DFT results

Zn/Zr co-substituted wurtzite AlN with cation-site fractions of 16.7% Zn and 16.7% Zr, stress-free, one quasi-random Al32Zn8Zr8N48 cell, lowest unconstrained path found for polarization reversal in 48 formula units by HSE06 on r²SCAN+rVV10 geometries (remark: not checked against measurements) -> switching barrier 68.8 meV per formula unit
clean Ru(0001), tricarbonyl(2,3-dimethylbutadiene)ruthenium adsorbed on a full inhibitor layer of pyridine (bound by pyridine → pyridine*; 2.5 per nm²), less one molecule per cell,, 1.57 nm² cell by rev-vdW-DF2//r²SCAN+rVV10 (remark: not checked against measurements) -> molecular adsorption energy (negative if bound) -3.22 eV
α-GaN, titanium in an interstitial position, charge +2, spin 1, about C3v symmetry, nucleus: Ga with 4 N at 1.94 to 1.97 Å, 4.08 Å from the atom with the most spin, mean of 3 alike by DD-PBE0 on HSE06 geometries -> quadrupole coupling eQVzz/h of ⁶⁹Ga 13.4 MHz, net spin on the atom (in its Voronoi cell) 0.003 electrons
surface-bound CH3NCH2 on (001)-oriented, Mo/N-terminated beta-phase Mo2N by RPBE//rev-vdW-DF2 (remark: the same calculation in rev-vdW-DF2 missed its lab check) -> adsorption energy (negative if bound) -1.28 eV, formation energy (against CH4(g), NH3(g) and H2(g)) 2.04 eV